Calculated properties

Li3Ni2TaO6 (Fddd) by r2SCAN+U -> density 6.22 g/cm³, energy above competing phases 19 meV/atom
NbBe2H9 (P-6) by r2SCAN -> density 1.93 g/cm³, energy above competing phases 101 meV/atom, cohesive energy 2.93 eV/atom
NaLi2BN2 (I4/mmm) by r2SCAN -> density 2.01 g/cm³, energy above competing phases 9 meV/atom, cohesive energy 4.20 eV/atom
TiFeAs (Pnma) by r2SCAN -> density 7.00 g/cm³, energy above competing phases 38 meV/atom, cohesive energy 4.74 eV/atom, states at Fermi level 0.50 per eV per atom
KCr3SiO8 (Cm) by r2SCAN -> density 4.35 g/cm³, energy above competing phases 56 meV/atom, cohesive energy 5.39 eV/atom
CoCuAl3 (P3m1) by PBE -> density 4.74 g/cm³, energy above competing phases -16 meV/atom, cohesive energy 4.17 eV/atom, states at Fermi level 0.26 per eV per atom
CaEu4F10 (Immm) by r2SCAN -> density 5.90 g/cm³, energy above competing phases 9 meV/atom, cohesive energy 5.42 eV/atom
Ce2CrMoO6 (P2_1/c) by r2SCAN -> density 7.07 g/cm³, energy above competing phases 66 meV/atom, cohesive energy 6.36 eV/atom